Simulation summary

[r2SCAN+rVV10] cubic Yb(111) covered by pyrochlore Bi₂Ru₂O₇(111): shortest distance across = 2.16 Å